Computed values

At the r2SCAN+rVV10 level, ScSbSe3 (R3m) shows a calculated band gap of the monolayer of 1.40 eV and a calculated E_g,dir (monolayer) of 1.57 eV. At the HSE06 hybrid DFT level, TaTe2 (C2/m) shows a calculated band gap of the monolayer of 0.44 eV. According to HSE06 hybrid DFT, Al2NiSe4 (R-3m) has a calculated band gap of the monolayer of 2.22 eV. At the HSE06 hybrid DFT level, Cl3Fe (R-3) shows a calculated band gap of the monolayer of 2.86 eV. At the HSE06 hybrid DFT level, Bi2OS2 (P4/nmm) shows a calculated band gap of the monolayer of 1.31 eV. At the r2SCAN+rVV10 level, B6CdH12N4O10 (Fdd2) shows a calculated band gap of the monolayer of 3.43 eV. At the HSE06 hybrid DFT level, BaSbS2F (P-1) shows a calculated band gap of the monolayer of 2.80 eV. At the HSE06 hybrid DFT level, AcAtS (R-3m) shows a calculated band gap of the monolayer of 3.85 eV. According to HSE06 hybrid DFT, BiAsO3 (P21/c) has a calculated band gap of the monolayer of 4.80 eV. At the HSE06 hybrid DFT level, C7H3NO4Pb (P2_1/c) shows a calculated band gap of the monolayer of 4.17 eV. At the HSE06 hybrid DFT level, TiBrCl (Pmn21) shows a calculated band gap of the monolayer of 2.67 eV. At the HSE06 hybrid DFT level, Zn3In2F8 (C2/m) shows a calculated band gap of the monolayer of 4.61 eV. At the HSE06 hybrid DFT level, Ba(NH3)2(BH4)2 (Pnc2) shows a calculated band gap of the monolayer of 6.58 eV. According to HSE06 hybrid DFT, Ag2TeO3 (C2/m) has a calculated band gap of the monolayer of 3.21 eV. According to r2SCAN+rVV10, Ba2O4Ta (I4/mmm) has a calculated band gap of the monolayer of 0.00 eV. At the r2SCAN+rVV10 level, La4P2Se (R-3m) shows a calculated band gap of the monolayer of 0.00 eV.